Simulation summary

Crystal & Space group & Functional & Calculated widest gap in the density of states around E$_{F}$ [eV] & Calculated E$_{LUMO}$ − E$_{HOMO}$ [eV] \\
\hline
tetragonal ordered PbSe$_{0.75}$Te$_{0.25}$ & P4/mmm, #123 & HSE06 & 0.599 & 0.599 \\